Simulation summary

crystal  system  functional  remark  core-level O 1s binding-energy shift (relative to the mean line inside the amorphous SiO2 on the channel's upper face without the defect) [eV]  initial-state part of the O 1s shift (relative to the mean line inside the amorphous SiO2 on the channel's upper face without the defect) [eV]  final-state (screening) part of the O 1s shift (relative to the mean line inside the amorphous SiO2 on the channel's upper face without the defect) [eV]
HfO₂/SiO₂/strained-Si₀.₇₅Ge₀.₂₅(001) stack (Si in-plane lattice parameter)  O atom (bonded to 2 Si at 1.64 to 1.65 Å with an angle of 137°; 2.6 Å from the defect's centre; 0.2 Å into the Si0.75Ge0.25 from the Si0.75Ge0.25/SiO2 interface at the channel's lower face) at interstitial H (charge +1; 1.4 Å into the amorphous SiO2 from the Si0.75Ge0.25/SiO2 interface at the channel's lower face) in a stack  PBEsol ΔSCF on HSE06 geometries  atoms' shifts narrowly missed their lab check; one small model of the interface; the alloy is an ordered stand-in; not converged with the cell's size; includes this model's interface dipole  -1.08  0.18  -1.26